[HISS] (110)-oriented magnesium carbodiimide surface (space group I-42d, No. 122), 12.6-Å-thick slab (remark: doubtful: the cells may differ in a second way, such as a distortion that only some of them made, so their differences needn't come from the stated change): calculated bandgap energy = 5.97 eV